DFT results

HSEsol run on Ag2InBSe4 (I-4) finished: calculated smallest direct gap = 1.532 eV